First-principles data

monoclinic Cr2AlTlO8 (C2/m) | r2SCAN+rVV10 | net magnetic moment: 0.00 μB/atom
orthorhombic UMnO4 (Cmmm) | r2SCAN+U | net magnetic moment: 0.83 μB/atom
tetragonal La2BaSe4 (I-42d) | r2SCAN | net magnetic moment: 0.00 μB/atom
NiO(OH) (Cm) | r2SCAN+U | net magnetic moment: 0.25 μB/atom